Simulation summary

1. rutile phase of TiO₂, pseudomorphic (001) layer, equibiaxial strain +2%, crystal symmetry I4̄: DFT (LDA) (remark: not checked against measurements; its symmetry isn't settled) strain energy relative to the stress-free cell 28.7 meV per formula unit, mean in-plane stress (positive if tensile) 6.9 GPa